Calculations on Li4CoFeO6 (Cm) with DFT-r2SCAN yield a density of 3.11 g/cm³, a formation energy ΔEcp relative to the most competing phases of 138 meV/atom and a cohesive energy (E_coh) of 4.44 eV per atom. Calculations on Sr2B2O5 (P-1, no. 2) with DFT-r2SCAN yield a density of 3.64 g/cm³, a formation energy ΔEcp relative to the most competing phases of 12 meV/atom and a cohesive energy (E_coh) of 6.37 eV per atom. With DFT-r2SCAN, we obtain for ordered ZnCr2Se0.5S3.5 (R3m, no. 160) a density of 4.18 g/cm³, a formation energy ΔEcp relative to the most competing phases of 5 meV/atom and a cohesive energy (E_coh) of 3.91 eV per atom. Calculations on cubic double perovskite Sr2MnTeO6 with r²SCAN+U yield a density of 5.78 g/cm³ and a formation energy ΔEcp relative to the most competing phases of 18 meV/atom. With DFT-r2SCAN, we obtain for MgMnO3 (R-3) a density of 4.39 g/cm³, a formation energy ΔEcp relative to the most competing phases of -15 meV/atom and a cohesive energy (E_coh) of 5.15 eV per atom. Calculations on RbFeSiO4 (Cm) with DFT-PBE yield a density of 3.09 g/cm³ and a cohesive energy (E_coh) of 5.32 eV per atom. With r²SCAN+U, we obtain for ilmenite AgSbO3 (R-3) a density of 6.67 g/cm³ and a formation energy ΔEcp relative to the most competing phases of 19 meV/atom. With DFT-r2SCAN, we obtain for NaBa2BiH2 (Pnma) a density of 4.65 g/cm³ and a cohesive energy (E_coh) of 2.72 eV per atom. Calculations on Cr2SeSI2 (Imm2, no. 44) with r²SCAN+rVV10 yield a density of 4.95 g/cm³, a formation energy ΔEcp relative to the most competing phases of 43 meV/atom and a cohesive energy (E_coh) of 3.47 eV per atom. With r²SCAN+U, we obtain for MnPdF6 (R-3) a density of 4.34 g/cm³ and a formation energy ΔEcp relative to the most competing phases of 42 meV/atom. Calculations on PbLuO2F (Pnma, no. 62) with r²SCAN+rVV10 yield a density of 8.92 g/cm³ and a cohesive energy (E_coh) of 5.76 eV per atom. With DFT-r2SCAN, we obtain for NiTi3S6 (R-3, no. 148) a density of 3.82 g/cm³, a formation energy ΔEcp relative to the most competing phases of -2 meV/atom, a cohesive energy (E_coh) of 5.04 eV per atom and a density of states at the Fermi energy of 0.43 per eV per atom. Calculations on KMnH3 (P63/mmc, no. 194) with DFT-r2SCAN yield a density of 2.23 g/cm³, a formation energy ΔEcp relative to the most competing phases of 32 meV/atom, a cohesive energy (E_coh) of 2.38 eV per atom and a density of states at the Fermi energy of 0.31 per eV per atom. Calculations on Li2GeVO5 (P4/nmm, no. 129) with DFT-r2SCAN yield a density of 3.78 g/cm³, a formation energy ΔEcp relative to the most competing phases of 6 meV/atom and a cohesive energy (E_coh) of 5.19 eV per atom. Calculations on MnAl2O5 (C2/m) with r²SCAN+U yield a density of 4.05 g/cm³ and a formation energy ΔEcp relative to the most competing phases of 107 meV/atom. With r²SCAN+U, we obtain for KVF3 (I4/mcm) a density of 3.47 g/cm³ and a formation energy ΔEcp relative to the most competing phases of -22 meV/atom. Calculations on PaPtSn (P-62m, no. 189) with DFT-r2SCAN yield a density of 13.47 g/cm³, a cohesive energy (E_coh) of 5.86 eV per atom and a density of states at the Fermi energy of 0.709 per eV per atom. With r²SCAN+U, we obtain for BeMn2O4 (Pnma) a density of 4.54 g/cm³. Calculations on AgCrS2 (R-3m) with DFT-r2SCAN yield a density of 4.75 g/cm³, a formation energy ΔEcp relative to the most competing phases of -45 meV/atom and a cohesive energy (E_coh) of 3.81 eV per atom. Calculations on Be6Nb2VN9 (P1) with DFT-r2SCAN yield a density of 4.06 g/cm³ and a cohesive energy (E_coh) of 5.71 eV per atom. Measurements on CsLaCdTe3 (Cmcm) find a density of 5.404 g/cm³ (orthorhombic, calculated from X-ray cell). With DFT-PBE, we obtain for CsLaCdTe3 (Cmcm) a density of 5.07 g/cm³, a formation energy ΔEcp relative to the most competing phases of -20 meV/atom and a cohesive energy (E_coh) of 3.33 eV per atom. Calculations on YPdCdGe2 (I-4m2) with DFT-r2SCAN yield a density of 7.74 g/cm³, a cohesive energy (E_coh) of 3.99 eV per atom and a density of states at the Fermi energy of 0.21 per eV per atom. With DFT-r2SCAN, we obtain for BaLaMnFeO6 (I-4, no. 82) a density of 6.70 g/cm³, a formation energy ΔEcp relative to the most competing phases of 36 meV/atom and a cohesive energy (E_coh) of 5.76 eV per atom. With r²SCAN+U, we obtain for MgV3O4 (Pmmm, no. 47) a density of 5.05 g/cm³ and a formation energy ΔEcp relative to the most competing phases of 14 meV/atom. Calculations on Cr2CCl2 (P63/mmc, no. 194) with r²SCAN+rVV10 yield a density of 4.18 g/cm³, a formation energy ΔEcp relative to the most competing phases of 141 meV/atom and a cohesive energy (E_coh) of 4.31 eV per atom. With DFT-r2SCAN, we obtain for ErNiSi2 (Cmcm, no. 63) a density of 7.43 g/cm³, a formation energy ΔEcp relative to the most competing phases of -28 meV/atom and a density of states at the Fermi energy of 0.33 per eV per atom. As measured, SrB4O7 (Pmn21) has a density of 4.01 g/cm³ (orthorhombic, single crystal). With DFT-r2SCAN, we obtain for SrB4O7 (Pmn21) a density of 4.01 g/cm³ and a cohesive energy (E_coh) of 6.69 eV per atom. Calculations on MgPdI4 (Cm, no. 8) with r²SCAN+rVV10 yield a density of 4.78 g/cm³, a formation energy ΔEcp relative to the most competing phases of 80 meV/atom and a cohesive energy (E_coh) of 2.68 eV per atom. Calculations on Rb2NaAgTe2 (P-4m2, no. 115) with DFT-PBE yield a density of 4.34 g/cm³, a formation energy ΔEcp relative to the most competing phases of 0 meV/atom and a cohesive energy (E_coh) of 2.48 eV per atom. Calculations on wolframite-type MgMoO4 with DFT-r2SCAN yield a density of 4.69 g/cm³, a formation energy ΔEcp relative to the most competing phases of 6 meV/atom and a cohesive energy (E_coh) of 5.60 eV per atom. With DFT-r2SCAN, we obtain for Mg2CdBi2 (P-3m1, no. 164) a density of 6.67 g/cm³, a cohesive energy (E_coh) of 1.96 eV per atom and a density of states at the Fermi energy of 0.177 per eV per atom. Calculations on ZrGeAs (P4/nmm, no. 129) with DFT-PBE yield a density of 6.92 g/cm³, a formation energy ΔEcp relative to the most competing phases of 35 meV/atom, a cohesive energy (E_coh) of 5.04 eV per atom and a density of states at the Fermi energy of 0.34 per eV per atom.